r²SCAN predicts that a Sc vacancy complexed with H at an interstitial site in cubic Sc$_2$O$_3$ (in its lowest form at each charge) (remark: not checked against measurements) has an Ω$_{rel}$ at q = 0 of 4.3 Å^3, a minimum dE_f/dε over defect orientations for biaxial tensile strain in the (001) plane, charge state 0 of -101 meV/%, a biaxial strain coefficient of the defect formation energy ((001) plane, tensile positive), highest value over all orientations, charge state 0 of 17 meV/%, a strain derivative of the defect formation energy for uniaxial stress along [110] (tensile strain positive), charge state 0, minimum over defect orientations of -70 meV/% and a strain sensitivity of the defect formation energy under [110] uniaxial tensile stress, signed maximum over orientations (q = 0) of 68 meV/%.
DD-r2SCAN gives Li incorporated on the Zn sublattice complexed with a Zn antisite on the Ga site in InGaZnO$_4$ (P2/m) (with its cations ordered, in its lowest form at each charge) (remark: not checked against measurements) an Ω$_{rel}$ at q = 0 of 5.1 Å^3, a slope of the defect formation energy versus biaxial strain in the (001) plane (tensile positive) for charge state 0 of -80 meV/% and a strain derivative of the defect formation energy under uniaxial tension along [100], charge state 0 of -61 meV/%.
RPBE predicts that Cr incorporated on the Al sublattice in L12 Al$_3$Sc (Pm-3m) (remark: not checked against measurements) has a relaxation volume of 1.4 Å^3, a solute local moment of 3.2 Bohr magnetons, a change in total magnetic moment due to the defect of 3.5 Bohr magnetons, a min. slope of formation energy vs. (001) in-plane biaxial tensile strain across orientational variants of the defect of -14 meV/%, a (dE_f/dε_∥)_max over orientations, (001) biaxial strain, tension positive of -7 meV/% and a lowest slope of formation energy vs. tensile strain among defect orientations, uniaxial stress along [100] of -8 meV/%.
r²SCAN predicts that Si incorporated on the Al sublattice complexed with an Al vacancy in AlN (in its lowest form at each charge) (remark: not checked against measurements) has an Ω$_{rel}$ at q = 0 of -0.3 Å^3, a slope of the defect formation energy versus biaxial strain in the (001) plane (tensile positive) for charge state 0 of -18 meV/%, a strain derivative of the defect formation energy for uniaxial stress along [100] (tensile strain positive), charge state 0, minimum over defect orientations of -35 meV/% and a strain sensitivity of the defect formation energy under [100] uniaxial tensile stress, signed maximum over orientations (q = 0) of 22 meV/%.
DD-r2SCAN gives Ag incorporated on the Zr sublattice in monoclinic ZrO$_2$ (in its lowest form at each charge) (remark: not checked against measurements) a relaxation volume ΔV$_{rel}$ of the -1 charge state, Fermi energy at the valence band edge of 1.8 Å^3, a trace of the relaxation volume tensor for q = -1, E$_F$ at the CBM of 1.5 Å^3, a strain derivative of the defect formation energy, dE_f/dε, for biaxial tension in the (001) plane, q = -1, E$_F$ at the VBM of -130 meV/% and a dE_f/dε (uniaxial stress ∥ [100], tensile ε > 0, q = -1, E$_F$ = E$_{VBM}$) of -11 meV/%.
DD-r2SCAN gives a N vacancy complexed with a Si vacancy in sinoite (Si$_2$N$_2$O) (in its lowest form at each charge) (remark: not checked against measurements) an Ω$_{rel}$ at q = 0 of -17.0 Å^3.
r2SCAN (VASP) predicts that Sc on Au's site at the intrinsic stacking fault on (111) in Au (Fm-3m) has a relaxation volume at a bulk-like site far from the fault plane of 2.0 Å^3.
r²SCAN predicts that Ge incorporated on the Al sublattice in RuAl (Pm-3m) has a relaxation volume in a 216-site supercell of 0.0 Å^3, a minimum interatomic distance between the defect atom and Ru of 2.55 angstrom and a net atomic charge of the Ge defect atom from Bader analysis of 0.24 e.
r²SCAN predicts that off-center H on Cu's site in CuAl$_2$ (I4/mcm) has a relaxation volume in a 192-site supercell of -3.3 Å^3, a minimum interatomic distance between the defect atom and Al of 1.74 angstrom, a distance of the H defect atom from the centre of its site of 1.24 angstrom and a net atomic charge of the H defect atom from Bader analysis of -0.96 e.
GGA-PBEsol gives Zn incorporated on the Ga sublattice complexed with a Ga vacancy in GaN (in the lowest form on its migration path) (remark: the pair may not be bound; a rival form or path lies close; not checked against measurements) a relaxation volume ΔV$_{rel}$ of the -4 charge state, Fermi energy at the valence band edge of 6.9 Å^3 and a trace of the relaxation volume tensor for q = -4, E$_F$ at the CBM of -15.5 Å^3.
r2SCAN (VASP) predicts that C on Ge's site at the intrinsic stacking fault on (111) in Ge (Fd-3m) (charge 0) has a relaxation volume at a bulk-like site far from the fault plane of -26.4 Å^3.
r²SCAN predicts that off-center O on Si's site in ZrSi$_2$ (Cmcm) (the 4c Si site whose nearest neighbor is Si at 2.39 Å) has a relaxation volume in a 216-site supercell of 0.7 Å^3, a minimum interatomic distance between the defect atom and Si of 1.73 angstrom, a distance of the O defect atom from the centre of its site of 0.88 angstrom and a net atomic charge of the O defect atom from Bader analysis of -1.53 e.
HSE predicts that Be incorporated on the Al sublattice in α-Al$_2$O$_3$ (in its lowest form at each charge) (remark: not checked against measurements) has a relaxation volume ΔV$_{rel}$ of the -1 charge state, Fermi energy at the valence band edge of -0.3 Å^3, a trace of the relaxation volume tensor for q = -1, E$_F$ at the CBM of -8.5 Å^3, a strain derivative of the defect formation energy, dE_f/dε, for biaxial tension in the (001) plane, q = -1, E$_F$ at the VBM of -18 meV/% and a dE_f/dε (uniaxial stress ∥ [100], tensile ε > 0, q = -1, E$_F$ = E$_{VBM}$) of -6 meV/%.
DD-r2SCAN gives As at a substitutional site complexed with C at a substitutional site in Si (in its lowest form at each charge) (remark: the pair may not be bound) a relaxation volume ΔV$_{rel}$ of the +1 charge state, Fermi energy at the valence band edge of -20.9 Å^3, a trace of the relaxation volume tensor for q = +1, E$_F$ at the CBM of -23.6 Å^3, a strain derivative of the defect formation energy, dE_f/dε, for biaxial tension in the (001) plane, q = +1, E$_F$ at the VBM of 163 meV/%, a strain derivative of the defect formation energy for uniaxial stress along [110] (tensile strain positive), charge state +1, E$_F$ at the VBM, minimum over defect orientations of 71 meV/% and a strain coefficient of the formation energy (tension positive) for uniaxial loading along [110] with free lateral relaxation, most positive over orientations, charge +1, Fermi level at E$_V$ of 82 meV/%.
r²SCAN gives Ca on Si's site in 4H-SiC (P63mc) (in its lowest form at each charge) (remark: not checked against measurements) a relaxation volume ΔV$_{rel}$ of the -1 charge state, Fermi energy at the valence band edge of 14.0 Å^3, a trace of the relaxation volume tensor for q = -1, E$_F$ at the CBM of 13.6 Å^3, a strain derivative of the defect formation energy, dE_f/dε, for biaxial tension in the (001) plane, q = -1, E$_F$ at the VBM of -373 meV/%, a strain derivative of the defect formation energy for uniaxial stress along [100] (tensile strain positive), charge state -1, E$_F$ at the VBM, minimum over defect orientations of -151 meV/% and a strain coefficient of the formation energy (tension positive) for uniaxial loading along [100] with free lateral relaxation, most positive over orientations, charge -1, Fermi level at E$_V$ of -148 meV/%.
r²SCAN predicts that a La vacancy complexed with H at an interstitial site in hexagonal La$_2$O$_3$ (in its lowest form at each charge) (remark: the pair may not be bound; not checked against measurements) has a relaxation volume ΔV$_{rel}$ of the -4 charge state, Fermi energy at the valence band edge of 16.1 Å^3, a trace of the relaxation volume tensor for q = -4, E$_F$ at the CBM of 15.0 Å^3, a strain derivative of the defect formation energy, dE_f/dε, for biaxial tension in the (001) plane, q = -4, E$_F$ at the VBM of -341 meV/%, a strain derivative of the defect formation energy for uniaxial stress along [100] (tensile strain positive), charge state -4, E$_F$ at the VBM, minimum over defect orientations of -68 meV/% and a strain coefficient of the formation energy (tension positive) for uniaxial loading along [100] with free lateral relaxation, most positive over orientations, charge -4, Fermi level at E$_V$ of -60 meV/%.
HSE predicts that Ga incorporated on the Si sublattice complexed with Sb incorporated on the Si sublattice in zinc-blende Si$_{0.5}$Ge$_{0.5}$ (an ordered alloy, in its lowest form at each charge) (remark: not checked against measurements) has an Ω$_{rel}$ at q = 0 of 16.5 Å^3, a minimum dE_f/dε over defect orientations for biaxial tensile strain in the (001) plane, charge state 0 of -115 meV/%, a biaxial strain coefficient of the defect formation energy ((001) plane, tensile positive), highest value over all orientations, charge state 0 of -111 meV/%, a strain derivative of the defect formation energy for uniaxial stress along [110] (tensile strain positive), charge state 0, minimum over defect orientations of -55 meV/% and a strain sensitivity of the defect formation energy under [110] uniaxial tensile stress, signed maximum over orientations (q = 0) of -52 meV/%.
HSE predicts that Al at an interstitial site in α-quartz SiO$_2$ (in the lowest form on its migration path) (remark: a rival form or path lies close; not checked against measurements) has a relaxation volume ΔV$_{rel}$ of the +3 charge state, Fermi energy at the valence band edge of -7.1 Å^3 and a trace of the relaxation volume tensor for q = +3, E$_F$ at the CBM of 43.4 Å^3.
r²SCAN gives Mn at a substitutional site in Al (remark: the same calculation in PBEsol missed its lab check) a relaxation volume of -4.1 Å^3, a rate of change of formation energy with (111) in-plane biaxial tensile strain of 28 meV/% and a ∂E$_{form}$/∂ε for [100] uniaxial loading with free lateral relaxation, tensile strain positive of 8 meV/%.
r²SCAN gives Ag at an interstitial site in C (Fd-3m) (in the lowest form on its migration path) (remark: a rival form or path lies close; this method missed its lab check) an Ω$_{rel}$ at q = 0 of 23.8 Å^3.
r²SCAN predicts that a native Al interstitial in Ni$_5$Al$_3$ (Cmmm) (having pushed one Ni off its site, with the a axis shorter than b) (remark: may depend on the cell's size) has a relaxation volume in a 192-site supercell of 23.4 Å^3 and a minimum interatomic distance between the defect atom and Ni of 2.49 angstrom.
DD-r2SCAN gives C incorporated on the O sublattice complexed with Cu at an interstitial site in baddeleyite-type HfO$_2$ (in its lowest form at each charge) (remark: not checked against measurements) a relaxation volume ΔV$_{rel}$ of the -1 charge state, Fermi energy at the valence band edge of 14.5 Å^3, a trace of the relaxation volume tensor for q = -1, E$_F$ at the CBM of 13.3 Å^3, a strain derivative of the defect formation energy, dE_f/dε, for biaxial tension in the (001) plane, q = -1, E$_F$ at the VBM of -208 meV/% and a dE_f/dε (uniaxial stress ∥ [100], tensile ε > 0, q = -1, E$_F$ = E$_{VBM}$) of -143 meV/%.
r²SCAN gives Br incorporated on the O sublattice in cubic In$_2$O$_3$ (in its lowest form at each charge) (remark: not checked against measurements) a relaxation volume ΔV$_{rel}$ of the +3 charge state, Fermi energy at the valence band edge of 21.0 Å^3, a trace of the relaxation volume tensor for q = +3, E$_F$ at the CBM of 37.2 Å^3, a lower bound over defect orientations of the formation energy change per unit tensile biaxial strain in the (001) plane, charge +3, Fermi level at VBM of -279 meV/%, a maximum dE_f/dε over defect orientations for biaxial tensile strain in the (001) plane, q = +3, E$_F$ at the VBM of -134 meV/%, a strain derivative of the defect formation energy for uniaxial stress along [110] (tensile strain positive), charge state +3, E$_F$ at the VBM, minimum over defect orientations of -96 meV/% and a strain coefficient of the formation energy (tension positive) for uniaxial loading along [110] with free lateral relaxation, most positive over orientations, charge +3, Fermi level at E$_V$ of -21 meV/%.
RPBE gives Ga incorporated on the Ti sublattice complexed with a Ti vacancy in C54 TiSi$_2$ (Fddd) (in the lowest form on its migration path) (remark: not checked against measurements) a relaxation volume of 0.3 Å^3.
r²SCAN predicts that Al incorporated on the Si sublattice in RhSi (Pnma) has a relaxation volume in a 192-site supercell of 1.7 Å^3, a minimum interatomic distance between the defect atom and Rh of 2.46 angstrom and a net atomic charge of the Al defect atom from Bader analysis of 2.06 e.
HSE gives In incorporated on the Zn sublattice complexed with a Zn vacancy in ZnO (in the lowest form on its migration path) (remark: a rival form or path lies close; not checked against measurements) a relaxation volume ΔV$_{rel}$ of the -1 charge state, Fermi energy at the valence band edge of 5.7 Å^3 and a trace of the relaxation volume tensor for q = -1, E$_F$ at the CBM of 3.2 Å^3.
HSE gives H at an interstitial site in MgO (in the lowest form on its migration path) (remark: not checked against measurements) a relaxation volume ΔV$_{rel}$ of the -1 charge state, Fermi energy at the valence band edge of 11.3 Å^3 and a trace of the relaxation volume tensor for q = -1, E$_F$ at the CBM of 1.0 Å^3.
HSE gives H at an interstitial site complexed with H at an interstitial site in zircon-type ZrSiO$_4$ (in its lowest form at each charge) (remark: the pair may not be bound; not checked against measurements) a relaxation volume ΔV$_{rel}$ of the +2 charge state, Fermi energy at the valence band edge of 4.0 Å^3, a trace of the relaxation volume tensor for q = +2, E$_F$ at the CBM of 12.8 Å^3, a strain derivative of the defect formation energy, dE_f/dε, for biaxial tension in the (001) plane, q = +2, E$_F$ at the VBM of -64 meV/%, a strain derivative of the defect formation energy for uniaxial stress along [100] (tensile strain positive), charge state +2, E$_F$ at the VBM, minimum over defect orientations of -36 meV/% and a strain coefficient of the formation energy (tension positive) for uniaxial loading along [100] with free lateral relaxation, most positive over orientations, charge +2, Fermi level at E$_V$ of -25 meV/%.
r²SCAN gives Mg at a substitutional site in Ir (remark: the same calculation in PBEsol missed its lab check) a relaxation volume of 0.6 Å^3, a rate of change of formation energy with (111) in-plane biaxial tensile strain of -23 meV/% and a ∂E$_{form}$/∂ε for [100] uniaxial loading with free lateral relaxation, tensile strain positive of -7 meV/%.
RPBE predicts that Mo incorporated on the Zr sublattice in rock-salt ZrN (Fm-3m) (remark: not checked against measurements) has a relaxation volume of -3.9 Å^3, a rate of change of formation energy with (001) in-plane biaxial tensile strain of 91 meV/% and a ∂E$_{form}$/∂ε for [100] uniaxial loading with free lateral relaxation, tensile strain positive of 37 meV/%.
HSE predicts that F incorporated on the O sublattice complexed with Li incorporated on the Ga sublattice in monoclinic Ga$_2$O$_3$ (in its lowest form at each charge) (remark: not checked against measurements) has a relaxation volume ΔV$_{rel}$ of the +1 charge state, Fermi energy at the valence band edge of 3.2 Å^3 and a trace of the relaxation volume tensor for q = +1, E$_F$ at the CBM of 10.6 Å^3.
RPBE gives B incorporated on the Si sublattice complexed with a Si vacancy in fluorite-type CoSi$_2$ (in the lowest form on its migration path) (remark: a rival form or path lies close; not checked against measurements) a relaxation volume of -13.0 Å^3.